Compound; Symmetry; Case; Method; Result
BeF2; P-1; -; r2SCAN+rVV10; "shear modulus 12 GPa; Young's modulus E 24 GPa"
BeGeAs₂; Pca2₁; (320) surface; r2SCAN; surface energy σ 0.9 J/m²
Cu₂Pa₄O₁₁; C2/c; -; HSE06; volume per atom 16 Å³ per atom
NiW₂O₇; P2/c; (010) surface; HSE06, as a correction to r2SCAN+U+rVV10; "ionization potential from the HSE06 hybrid functional 10.27 eV; HSE06 electron affinity of the most stable surface 6.45 eV"
NaBiTeS; P2₁/m; -; HSE06; "calculated smallest direct band-gap energy E_g,dir 2.00 eV; calculated energy gap including spin-orbit interaction 0.91 eV"
KZr₆Te₂; I4/mmm; -; r2SCAN+rVV10; volume per atom 25 Å³ per atom
α-GeTe; R3m; (01-12) surface; r2SCAN; surface energy σ 0.2 J/m²
Na₁₃Nb₄O₁₇; P1̄; -; r2SCAN; K_0 71 GPa